At the r²SCAN+rVV10 level, LiYS2 (R-3m) shows a formation energy from the elements of -2.14 eV per atom.

According to PBEsol, LiRuCuSi (F-43m, no. 216) has a formation energy from the elements of -0.33 eV per atom.